{"formula": "initially bare bixbyite In₂O₃(111) surface at an adsorbed HF coverage of 3.4 nm⁻²", "case": "periodic surface cell, 1.78 nm² in area", "xc": "r2SCAN+rVV10", "remark": "a rebuilt layer, which a real surface needn't reach", "⟨q_Bader⟩, added H, CN_O = 1 [e]": 0.62, "⟨d(H–O)⟩ for added H bonded to 1 O [Å]": 0.976}